Task: estimate the HSE06 on r2SCAN geometries result for an O atom (bonded to 2 Ga and 1 Zn; to 2 Ga and 2 Zn without the defect; 3.58 Å from the defect) at interstitial H (charge -1; as a hydroxyl; nearest metals Zn at 2.4 Å, Zn at 2.5 Å, Ga at 2.6 Å, Zn at 2.7 Å and Ga at 2.9 Å) in amorphous GaZnO_x (Ga/Zn = 1/1) (remark: such values missed their lab check; a learned potential made the glass; metals trap two of the electrons).
Answer: quadrupole coupling C_Q of ¹⁷O 4.11 MHz

Task: estimate the r²SCAN result for an O atom (bonded to 4 Zn at 1.90 to 2.07 Å) in amorphous InZnO_x (In/Zn = 1/5) (defect-free, melt-quenched sample 3) (remark: such values missed their lab check; a learned potential made the glass).
Answer: quadrupole coupling C_Q of ¹⁷O 1.47 MHz and field-gradient asymmetry η 0.52

Q: What does HSE06 on r2SCAN geometries give for an O atom (bonded to 2 In and 1 Ga; 2.94 Å from the defect) at an O vacancy holding one H (charge -1; as H on metal; the missing O was bonded to 3 In and 1 Ga; nearest metals Ga at 1.6 Å, In at 1.8 Å, In at 2.3 Å, In at 2.7 Å and In at 3.4 Å) in a-InGaZnO (In:Ga:Zn = 3:1:1) (remark: such values missed their lab check; a learned potential made the glass; metals trap two of the electrons, and in HSE06 such forms are almost never as stable as charge +1)?
A: The quadrupole coupling C_Q of ¹⁷O is 5.88 MHz.

Task: estimate the HSE06 on r2SCAN geometries result for an O atom (bonded to 1 In and 2 Zn at 1.93 to 2.09 Å) in amorphous In-Zn oxide (In:Zn = 1:3) (defect-free, quenched sample 7) (remark: such values missed their lab check; a learned potential made the glass).
Answer: quadrupole coupling C_Q of ¹⁷O -3.57 MHz

Q: What does HSE06 on r2SCAN geometries give for an O atom (bonded to 1 Ga and 3 Zn; 3.19 Å from the defect) at an O vacancy (charge 0; the missing O was bonded to 4 Zn; nearest metals Zn at 1.7 Å, Zn at 1.8 Å, Zn at 2.0 Å, Zn at 3.1 Å and Zn at 3.3 Å) in amorphous GaZnO_x (Ga/Zn = 1/2) (remark: such values missed their lab check; a learned potential made the glass)?
A: The quadrupole coupling C_Q of ¹⁷O is -3.14 MHz.

Q: What does LAK on r2SCAN geometries give for an O atom (bonded to 2 Ga; to 3 Ga without the defect; 2.62 Å from the defect) at an O vacancy holding two H (charge +2; as one H on metal and a hydroxyl; the missing O was bonded to 2 Ga and 1 Zn; nearest metals Ga at 1.8 Å, Ga at 1.9 Å, Zn at 2.6 Å, Ga at 2.9 Å and Ga at 3.7 Å) in amorphous In-Ga-Zn oxide (In:Ga:Zn = 1:4:1) (remark: such values missed their lab check; a learned potential made the glass)?
A: The quadrupole coupling C_Q of ¹⁷O is 5.11 MHz.

Q: What does LAK on r2SCAN geometries give for an O atom (bonded to 3 In and 1 Zn; 2.88 Å from the defect) at interstitial H (charge -1; as H on metal; nearest metals Zn at 1.7 Å, In at 1.9 Å, In at 2.2 Å, In at 2.8 Å and In at 3.2 Å) in a-InGaZnO (In:Ga:Zn = 3:1:2) (remark: such values missed their lab check; a learned potential made the glass; usually not the lowest form at this charge)?
A: The quadrupole coupling C_Q of ¹⁷O is -3.56 MHz.

Task: estimate the HSE06 on r2SCAN geometries result for an O atom (bonded to 1 In, 1 Ga and 1 Zn at 1.88 to 2.21 Å) in a-InGaZnO (In:Ga:Zn = 1:3:2) (defect-free, melt-quenched sample 6) (remark: such values missed their lab check; a learned potential made the glass).
Answer: quadrupole coupling C_Q of ¹⁷O -3.75 MHz

Q: What does HSE06 on r2SCAN geometries give for an O atom (bonded to 3 In and 1 Ga at 1.87 to 2.47 Å) in amorphous In-Ga oxide (In:Ga = 1:2) (defect-free, quenched sample 5) (remark: such values missed their lab check; a learned potential made the glass)?
A: The quadrupole coupling C_Q of ¹⁷O is 2.47 MHz.

Task: estimate the r²SCAN result for an O atom (bonded to 3 Ga at 1.86 to 1.89 Å) in a-InGaZnO (In:Ga:Zn = 2:3:1) (defect-free, melt-quenched sample 3) (remark: such values missed their lab check; a learned potential made the glass).
Answer: quadrupole coupling C_Q of ¹⁷O 5.18 MHz and field-gradient asymmetry η 0.62

Task: estimate the r²SCAN result for an O atom (bonded to 3 In and 1 Zn; 3.63 Å from the defect) at an O vacancy (charge 0; the missing O was bonded to 1 In and 2 Zn; nearest metals Zn at 1.7 Å, In at 1.8 Å, Zn at 2.4 Å, In at 3.5 Å and In at 3.5 Å) in amorphous InZnO_x (In/Zn = 2/1) (remark: such values missed their lab check; a learned potential made the glass; includes a lasting rearrangement of the glass).
Answer: quadrupole coupling C_Q of ¹⁷O 1.63 MHz and field-gradient asymmetry η 0.36

Task: estimate the LAK on r2SCAN geometries result for an O atom (bonded to 3 Ga; 2.87 Å from the defect) at an O vacancy holding one H (charge +1; as H on metal; the missing O was bonded to 2 Ga and 2 Zn; nearest metals Zn at 1.9 Å, Ga at 1.9 Å, Zn at 2.4 Å, Ga at 2.4 Å and Zn at 3.4 Å) in amorphous GaZnO_x (Ga/Zn = 2/1) (remark: such values missed their lab check; a learned potential made the glass).
Answer: quadrupole coupling C_Q of ¹⁷O 5.66 MHz

Task: estimate the HSE06 on r2SCAN geometries result for an O atom (bonded to 3 Ga at 1.85 to 1.93 Å) in amorphous InGaO_x (In/Ga = 1/5) (defect-free, melt-quenched sample 4) (remark: such values missed their lab check; a learned potential made the glass).
Answer: quadrupole coupling C_Q of ¹⁷O 7.06 MHz

Task: estimate the r²SCAN result for an O atom (bonded to 3 Ga at 1.85 to 2.01 Å) in amorphous Ga-Zn oxide (Ga:Zn = 5:1) (defect-free, quenched sample 8) (remark: such values missed their lab check; a learned potential made the glass).
Answer: quadrupole coupling C_Q of ¹⁷O 5.65 MHz and field-gradient asymmetry η 0.21

Task: estimate the HSE06 on r2SCAN geometries result for an O atom (bonded to 1 In, 1 Ga and 1 Zn; 3.73 Å from the defect) at interstitial H (charge -1; as H on metal; nearest metals Zn at 1.7 Å, Zn at 1.8 Å, In at 3.0 Å, Ga at 3.0 Å and In at 3.2 Å) in a-InGaZnO (In:Ga:Zn = 2:1:2) (remark: such values missed their lab check; a learned potential made the glass; usually not the lowest form at this charge).
Answer: quadrupole coupling C_Q of ¹⁷O 3.95 MHz

Q: What does LAK on r2SCAN geometries give for an O atom (bonded to 2 In and 2 Ga; 2.73 Å from the defect) at an O vacancy holding one H (charge +1; as H on metal; the missing O was bonded to 1 In and 2 Ga; nearest metals Ga at 1.6 Å, Ga at 2.8 Å, In at 2.8 Å, In at 2.9 Å and Zn at 3.2 Å) in a-InGaZnO (In:Ga:Zn = 1:2:1) (remark: such values missed their lab check; a learned potential made the glass)?
A: The quadrupole coupling C_Q of ¹⁷O is 3.28 MHz.

Task: estimate the LAK on r2SCAN geometries result for an O atom (bonded to 4 In; 3.93 Å from the defect) at interstitial H (charge -1; as H on metal; nearest metals In at 1.8 Å, In at 2.0 Å, In at 3.1 Å, In at 3.2 Å and In at 3.2 Å) in non-crystalline In2O3 (remark: such values missed their lab check; a learned potential made the glass; usually not the lowest form at this charge).
Answer: quadrupole coupling C_Q of ¹⁷O -1.84 MHz

Task: estimate the r²SCAN result for an O atom (bonded to 3 In at 2.05 to 2.12 Å) in a-InGaZnO (In:Ga:Zn = 10:1:1) (defect-free, melt-quenched sample 7) (remark: such values missed their lab check; a learned potential made the glass).
Answer: quadrupole coupling C_Q of ¹⁷O -5.06 MHz and field-gradient asymmetry η 0.85

Task: estimate the HSE06 on r2SCAN geometries result for an O atom (bonded to 2 In and 1 Ga; to 3 In and 1 Ga without the defect; 2.47 Å from the defect) at interstitial H (charge -1; as H on metal; nearest metals In at 1.8 Å, Ga at 1.9 Å, Ga at 2.3 Å, In at 2.6 Å and Ga at 3.7 Å) in amorphous In-Ga-Zn oxide (In:Ga:Zn = 3:2:1) (remark: such values missed their lab check; a learned potential made the glass; usually not the lowest form at this charge; includes a lasting rearrangement of the glass).
Answer: quadrupole coupling C_Q of ¹⁷O 4.29 MHz

Task: estimate the LAK on r2SCAN geometries result for an O atom (bonded to 2 In, 1 Ga and 1 Zn; to 2 In and 1 Ga without the defect; 2.99 Å from the defect) at an O vacancy holding two H (charge 0; as two H on metals; the missing O was bonded to 2 In and 2 Zn; nearest metals In at 2.0 Å, Zn at 2.0 Å, Zn at 2.2 Å, In at 2.7 Å and Ga at 3.3 Å) in amorphous InGaZnO4 (cooled at 3 K/ps) (remark: such values missed their lab check; a learned potential made the glass).
Answer: quadrupole coupling C_Q of ¹⁷O -2.52 MHz

Q: What does HSE06 on r2SCAN geometries give for an O atom (bonded to 3 Ga at 1.83 to 1.98 Å) in non-crystalline Ga2O3 (defect-free, melt-quenched sample 6) (remark: such values missed their lab check; a learned potential made the glass)?
A: The quadrupole coupling C_Q of ¹⁷O is 5.99 MHz.

Task: estimate the LAK on r2SCAN geometries result for an O atom (bonded to 4 In; 3.89 Å from the defect) at an O vacancy holding one H (charge -1; as H on metal; the missing O was bonded to 2 In and 1 Ga; nearest metals In at 1.9 Å, In at 2.0 Å, Ga at 2.8 Å, In at 3.4 Å and In at 3.4 Å) in amorphous InGaO_x (In/Ga = 2/1) (remark: such values missed their lab check; a learned potential made the glass; it may ionize in a larger cell; metals trap two of the electrons, and in HSE06 such forms are almost never as stable as charge +1; includes a lasting rearrangement of the glass).
Answer: quadrupole coupling C_Q of ¹⁷O -1.90 MHz

Task: estimate the r²SCAN result for an O atom (bonded to 2 In and 2 Zn; 3.93 Å from the defect) at an O vacancy with one H 2.6 Å away (charge -1; as H on metal; the missing O was bonded to 2 In and 2 Zn; the metals nearest to the vacant site are In at 1.6 Å, In at 1.9 Å, Zn at 2.6 Å, Zn at 2.7 Å and Zn at 2.9 Å) in a-InGaZnO (In:Ga:Zn = 5:1:6) (remark: such values missed their lab check; a learned potential made the glass; it may ionize in a larger cell; metals trap two of the electrons, and in HSE06 such forms are almost never as stable as charge +1).
Answer: quadrupole coupling C_Q of ¹⁷O -2.95 MHz and field-gradient asymmetry η 0.70

Task: estimate the r²SCAN result for an O atom (bonded to 2 In and 1 Ga; 3.18 Å from the defect) at an O vacancy (charge +2; the missing O was bonded to 1 In and 2 Ga; nearest metals Ga at 1.8 Å, Ga at 2.3 Å, In at 2.5 Å, In at 3.1 Å and In at 3.4 Å) in amorphous InGaO_x (In/Ga = 1/1) (remark: such values missed their lab check; a learned potential made the glass; the sign means little, as η is near 1).
Answer: quadrupole coupling C_Q of ¹⁷O -4.52 MHz and field-gradient asymmetry η 0.90

Task: estimate the r²SCAN result for an O atom (bonded to 2 In and 2 Zn at 1.97 to 2.24 Å) in amorphous InZnO_x (In/Zn = 1/1) (defect-free, melt-quenched sample 5) (remark: such values missed their lab check; a learned potential made the glass; the sign means little, as η is near 1).
Answer: quadrupole coupling C_Q of ¹⁷O -1.06 MHz and field-gradient asymmetry η 0.90

Q: What does HSE06 on r2SCAN geometries give for an O atom (bonded to 2 In and 2 Zn at 1.98 to 2.21 Å) in a-InGaZnO (In:Ga:Zn = 2:1:3) (defect-free, melt-quenched sample 6) (remark: such values missed their lab check; a learned potential made the glass)?
A: The quadrupole coupling C_Q of ¹⁷O is 1.30 MHz.

Q: What does LAK on r2SCAN geometries give for an O atom (bonded to 1 In, 1 Ga and 2 Zn; 3.41 Å from the defect) at interstitial H (charge +1; as a hydroxyl; nearest metals In at 2.6 Å, In at 2.7 Å, In at 2.8 Å, In at 2.9 Å and Ga at 3.1 Å) in amorphous In-Ga-Zn oxide (In:Ga:Zn = 4:2:3) (remark: such values missed their lab check; a learned potential made the glass)?
A: The quadrupole coupling C_Q of ¹⁷O is -1.59 MHz.

Q: What does r²SCAN give for an O atom (bonded to 1 Ga and 2 Zn; 3.47 Å from the defect) at an O vacancy (charge +2; the missing O was bonded to 4 Zn; nearest metals Zn at 2.1 Å, Zn at 2.6 Å, Zn at 2.7 Å, Zn at 2.8 Å and Zn at 3.4 Å) in amorphous GaZnO_x (Ga/Zn = 1/5) (remark: such values missed their lab check; a learned potential made the glass)?
A: The quadrupole coupling C_Q of ¹⁷O is 5.07 MHz and the field-gradient asymmetry η is 0.21.

Task: estimate the r²SCAN result for an O atom (bonded to 2 In and 2 Zn; 3.79 Å from the defect) at an O vacancy (charge +2; the missing O was bonded to 2 Ga and 1 Zn; nearest metals Ga at 1.8 Å, Zn at 1.9 Å, Ga at 2.7 Å, In at 3.1 Å and Zn at 3.1 Å) in a-InGaZnO (In:Ga:Zn = 1:3:6) (remark: such values missed their lab check; a learned potential made the glass).
Answer: quadrupole coupling C_Q of ¹⁷O 3.30 MHz and field-gradient asymmetry η 0.56

Task: estimate the r²SCAN result for an O atom (neighbours In at 2.07 Å (which has 7 O), In at 2.11 Å (5 O), In at 2.11 Å (5 O); 2.39 Å from the defect) at an O vacancy holding one H (charge -1; as H on metal; the missing O was bonded to 1 In, 2 Ga and 1 Zn; nearest metals Ga at 1.6 Å, Ga at 1.6 Å, Zn at 2.1 Å, In at 2.1 Å and In at 3.7 Å) in a-InGaZnO (In:Ga:Zn = 2:1:1) (remark: such values missed their lab check; a learned potential made the glass; it may ionize in a larger cell; metals trap two of the electrons, and in HSE06 such forms are almost never as stable as charge +1).
Answer: quadrupole coupling C_Q of ¹⁷O 5.45 MHz and field-gradient asymmetry η 0.30

Task: estimate the LAK on r2SCAN geometries result for an O atom (bonded to 4 In; 3.29 Å from the defect) at an O vacancy holding one H (charge +1; as H on metal; the missing O was bonded to 4 In; nearest metals In at 2.2 Å, In at 2.3 Å, In at 2.3 Å, In at 2.4 Å and In at 3.6 Å) in amorphous InGaO_x (In/Ga = 3/1) (remark: such values missed their lab check; a learned potential made the glass).
Answer: quadrupole coupling C_Q of ¹⁷O -2.67 MHz

Q: What does LAK on r2SCAN geometries give for an O atom (bonded to 1 In, 1 Ga and 1 Zn; 1.70 Å from the defect) at interstitial H (charge -1; as a hydroxyl; nearest metals Zn at 2.4 Å, Ga at 2.6 Å, Zn at 2.6 Å, Ga at 2.7 Å and Zn at 2.8 Å) in amorphous In-Ga-Zn oxide (In:Ga:Zn = 1:1:4) (remark: such values missed their lab check; a learned potential made the glass; the structure isn't a minimum in HSE06; it may ionize in a larger cell; metals trap two of the electrons, and in HSE06 such forms are almost never as stable as charge +1; includes a lasting rearrangement of the glass)?
A: The quadrupole coupling C_Q of ¹⁷O is 3.15 MHz.